Simulation summary

La<sub>8</sub>Cu<sub>7</sub>O<sub>19</sub> (space group P-1) by r2SCAN+U -> G 65 GPa, Young modulus 170 GPa
CuZn<sub>2</sub>GaS<sub>4</sub> (space group I-42m) by r²SCAN -> density 4.27 g/cm3, formation energy with respect to competing phases 3 meV atom⁻¹, cohesive energy E<sub>c</sub> 3.52 eV per atom
LaGaO (space group Cmcm) by r²SCAN -> formation energy -2.3 eV per atom
Rb<sub>3</sub>ReO<sub>5</sub> (space group P-1), (10-1) surface by r²SCAN -> specific surface energy 0.2 J/m²